Computed values

| crystal | symmetry | method | result | expt. |
|---|---|---|---|---|
| BeNaKH$_{4}$ | P6$_{3}$, no. 173 | r²SCAN | electron effective mass in the ab plane 0.96 m₀; electron effective mass along [001] 1.1 m₀ | - |
| Os$_{3}$Ba$_{5}$O$_{15}$Cl | P6$_{3}$cm, no. 185 | r²SCAN | shear modulus of elasticity 24.2 GPa; Young's modulus of elasticity 63.4 GPa; Poisson's ratio σ 0.31; D$_{calc}$ 6.24 g/cm3; bulk modulus 55.7 GPa; universal anisotropic index 0.06 | density 6.29 g/cm³ (apatite) |
| Sn$_{3}$Bi$_{2}$Te$_{6}$ | R3m, no. 160 | r2SCAN+rVV10 | average Bi Bader charge 0.70 e; average Sn Bader charge 0.61 e; average Te Bader charge -0.54 e | - |
| In$_{2}$MgCa$_{3}$ | Cmmm, no. 65 | r²SCAN | ΔH$_{f}$ -0.43 eV per atom | - |